Computed values

ruthenium (0001) (clean starting surface, added chlorine coverage 5.3 nm⁻²), recoil ejection of RuCl from the surface, kick along the outward normal to the group fragment of 1 Ru and 1 Cl as a whole with ligands that it shared with its neighbours, which has 9 Ru-Ru and 2 Cl-Ru bonds to the surface and whose Ru lies 1.96 Å below the highest atom, 0.76 nm² cell at 0 K, one trajectory after a recoil of 9.321 eV | r2SCAN molecular dynamics | magnetic moment within the fragment of 1 Ru and 1 Cl's atomic spheres (at 15.41 fs): 0.00 μB | magnetic moment within the fragment of 1 Ru and 1 Cl's atomic spheres (at 31.72 fs): 2.17 μB | magnetic moment within the fragment of 1 Ru and 1 Cl's atomic spheres (at 49.36 fs): 2.67 μB | magnetic moment within the fragment of 1 Ru and 1 Cl's atomic spheres (at 69.58 fs): 2.92 μB | magnetic moment within the fragment of 1 Ru and 1 Cl's atomic spheres (at 91.24 fs): 3.16 μB | magnetic moment within the fragment of 1 Ru and 1 Cl's atomic spheres (at 118.25 fs): 3.26 μB